DFT results

| Compound | Symmetry | Theory | Volume [Å³/atom] |
|---|---|---|---|
| CaEu2UN4 | No. 139 | r2SCAN | 16 |